Calculated properties

r2SCAN+rVV10 shifted to the HSE06 gap run on MgHg4S5 (space group I-4m2) finished: calculated absorption onset energy minus bandgap = 0.02 eV, E_onset (direct absorption, α = 10/μm) = 2.46 eV, α_direct at λ = 589 nm = 9.9 per μm, ideal solar cell efficiency η (thickness L = 0.5 μm, direct absorption) = 30.1 %
r2SCAN+rVV10 shifted to the HSE06 gap run on Fr2U3S8 (space group C2/m) finished: calculated absorption onset energy minus bandgap = 0.00 eV, E_onset (direct absorption, α = 10/μm) = 0.65 eV, α_direct at λ = 589 nm = 1.6 per μm, ideal solar cell efficiency η (thickness L = 0.5 μm, direct absorption) = 15.4 %
r2SCAN+U shifted to the HSE06 gap run on NaLiWF6 (space group C2/c) finished: calculated absorption onset energy minus bandgap = 3.69 eV, E_onset (direct absorption, α = 10/μm) = 6.46 eV, α_direct at λ = 589 nm = 0.00 per μm, ideal solar cell efficiency η (thickness L = 0.5 μm, direct absorption) = 0.9 %
r2SCAN+rVV10 shifted to the HSE06 gap run on beta-mercurous molybdate finished: calculated absorption onset energy minus bandgap = 0.02 eV, E_onset (direct absorption, α = 10/μm) = 3.26 eV, α_direct at λ = 589 nm = 0.00 per μm, ideal solar cell efficiency η (thickness L = 0.5 μm, direct absorption) = 7.7 %
r2SCAN+U shifted to the HSE06 gap run on Ba2CaCuMo2F14 (space group C2/c) finished: calculated absorption onset energy minus bandgap = 0.00 eV, E_onset (direct absorption, α = 10/μm) = 2.63 eV, α_direct at λ = 589 nm = 0.00 per μm, ideal solar cell efficiency η (thickness L = 0.5 μm, direct absorption) = 7.8 %
r2SCAN+rVV10 shifted to the HSE06 gap run on Na3PaSn2Se6 (space group C2/m) finished: calculated absorption onset energy minus bandgap = 0.37 eV, E_onset (direct absorption, α = 10/μm) = 2.43 eV, α_direct at λ = 589 nm = 0.96 per μm, ideal solar cell efficiency η (thickness L = 0.5 μm, direct absorption) = 17.7 %
r2SCAN+rVV10 shifted to the HSE06 gap run on Er5C2Br9 (space group P21/c) (remark: 4f levels left out) finished: calculated absorption onset energy minus bandgap = 0.43 eV, E_onset (direct absorption, α = 10/μm) = 2.95 eV, α_direct at λ = 589 nm = 0.018 per μm, ideal solar cell efficiency η (thickness L = 0.5 μm, direct absorption) = 14.4 %
r2SCAN shifted to the HSE06 gap run on Cs4Zn2PbGe (space group Amm2) finished: calculated absorption onset energy minus bandgap = 0.40 eV, E_onset (direct absorption, α = 10/μm) = 1.48 eV, α_direct at λ = 589 nm = 42 per μm, ideal solar cell efficiency η (thickness L = 0.5 μm, direct absorption) = 18.8 %
r2SCAN+U shifted to the HSE06 gap run on TiVO4 (space group Cm) finished: calculated absorption onset energy minus bandgap = 0.31 eV, E_onset (direct absorption, α = 10/μm) = 2.87 eV, α_direct at λ = 589 nm = 0.00 per μm, ideal solar cell efficiency η (thickness L = 0.5 μm, direct absorption) = 6.1 %
r2SCAN+U shifted to the HSE06 gap run on Na2MgMoO4 (space group P2/m) finished: calculated absorption onset energy minus bandgap = 0.24 eV, E_onset (direct absorption, α = 10/μm) = 3.93 eV, α_direct at λ = 589 nm = 0.038 per μm, ideal solar cell efficiency η (thickness L = 0.5 μm, direct absorption) = 11.2 %
r2SCAN shifted to the HSE06 gap run on SrBePF (space group P4/nmm) finished: calculated absorption onset energy minus bandgap = 0.76 eV, E_onset (direct absorption, α = 10/μm) = 3.12 eV, α_direct at λ = 589 nm = 0.026 per μm, ideal solar cell efficiency η (thickness L = 0.5 μm, direct absorption) = 7.3 %
r2SCAN shifted to the HSE06 gap run on IrBiP (space group P21/c) finished: calculated absorption onset energy minus bandgap = 0.26 eV, E_onset (direct absorption, α = 10/μm) = 1.02 eV, α_direct at λ = 589 nm = 43 per μm, ideal solar cell efficiency η (thickness L = 0.5 μm, direct absorption) = 10.0 %
r2SCAN shifted to the HSE06 gap run on Pm3Sm5N8 (space group R-3m) (remark: 4f levels left out) finished: calculated absorption onset energy minus bandgap = 0.10 eV, E_onset (direct absorption, α = 10/μm) = 0.84 eV, α_direct at λ = 589 nm = 24 per μm, ideal solar cell efficiency η (thickness L = 0.5 μm, direct absorption) = 19.8 %
r2SCAN+rVV10 shifted to the HSE06 gap run on AlSiSe3 (space group P-31m) finished: calculated absorption onset energy minus bandgap = 0.48 eV, E_onset (direct absorption, α = 10/μm) = 3.32 eV, α_direct at λ = 589 nm = 0.00 per μm, ideal solar cell efficiency η (thickness L = 0.5 μm, direct absorption) = 3.7 %
r2SCAN+rVV10 shifted to the HSE06 gap run on Ba3As2S8 (space group P-3m1) finished: calculated absorption onset energy minus bandgap = 0.50 eV, E_onset (direct absorption, α = 10/μm) = 3.93 eV, α_direct at λ = 589 nm = 0.00 per μm, ideal solar cell efficiency η (thickness L = 0.5 μm, direct absorption) = 7.1 %
r2SCAN shifted to the HSE06 gap run on Na4Au2BiAs (space group Amm2) finished: calculated absorption onset energy minus bandgap = 0.25 eV, E_onset (direct absorption, α = 10/μm) = 1.13 eV, α_direct at λ = 589 nm = 37 per μm, ideal solar cell efficiency η (thickness L = 0.5 μm, direct absorption) = 21.0 %
r2SCAN+rVV10 shifted to the HSE06 gap run on BaYAgTe2Se (space group C2/m) finished: calculated absorption onset energy minus bandgap = 0.75 eV, E_onset (direct absorption, α = 10/μm) = 3.10 eV, α_direct at λ = 589 nm = 0.62 per μm, ideal solar cell efficiency η (thickness L = 0.5 μm, direct absorption) = 16.1 %
r2SCAN+rVV10 shifted to the HSE06 gap run on Hg2IBr (space group I4mm) finished: calculated absorption onset energy minus bandgap = 0.67 eV, E_onset (direct absorption, α = 10/μm) = 3.04 eV, α_direct at λ = 589 nm = 0.00 per μm, ideal solar cell efficiency η (thickness L = 0.5 μm, direct absorption) = 3.1 %
r2SCAN+rVV10 shifted to the HSE06 gap run on CaLaAuSe3 (space group Cmcm) finished: calculated absorption onset energy minus bandgap = 0.18 eV, E_onset (direct absorption, α = 10/μm) = 2.84 eV, α_direct at λ = 589 nm = 1.1 per μm, ideal solar cell efficiency η (thickness L = 0.5 μm, direct absorption) = 20.2 %
r2SCAN+rVV10 shifted to the HSE06 gap run on vanadium disulfide (space group Fmm2) finished: calculated absorption onset energy minus bandgap = 0.20 eV, E_onset (direct absorption, α = 10/μm) = 1.49 eV, α_direct at λ = 589 nm = 25 per μm, ideal solar cell efficiency η (thickness L = 0.5 μm, direct absorption) = 21.4 %
r2SCAN+rVV10 shifted to the HSE06 gap run on UAsSe4 (space group P2/m) finished: calculated absorption onset energy minus bandgap = 0.25 eV, E_onset (direct absorption, α = 10/μm) = 2.31 eV, α_direct at λ = 589 nm = 5.2 per μm, ideal solar cell efficiency η (thickness L = 0.5 μm, direct absorption) = 23.1 %
r2SCAN shifted to the HSE06 gap + SOC run on BiMgInCl6 (space group P-31c) finished: calculated absorption onset energy minus bandgap = 0.02 eV, E_onset (direct absorption, α = 10/μm) = 2.84 eV, α_direct at λ = 589 nm = 0.00 per μm, ideal solar cell efficiency η (thickness L = 0.5 μm, direct absorption) = 8.8 %
r2SCAN+rVV10 shifted to the HSE06 gap run on CsCuSeBr6 (space group C2) finished: calculated absorption onset energy minus bandgap = 0.03 eV, E_onset (direct absorption, α = 10/μm) = 1.92 eV, α_direct at λ = 589 nm = 2.7 per μm, ideal solar cell efficiency η (thickness L = 0.5 μm, direct absorption) = 24.5 %
r2SCAN shifted to the HSE06 gap + SOC run on bismuth diselenide (space group C2/m) finished: calculated absorption onset energy minus bandgap = 0.18 eV, E_onset (direct absorption, α = 10/μm) = 1.57 eV, α_direct at λ = 589 nm = 23 per μm, ideal solar cell efficiency η (thickness L = 0.5 μm, direct absorption) = 26.4 %